DFT results

At the the Bethe-Salpeter equation for an X-ray absorption spectrum (on r2SCAN's bands) level, CClF3 [R3m] shows a X-ray absorption cross section at the first maximum of the chlorine K edge from the Bethe–Salpeter equation of 0.35 Mb.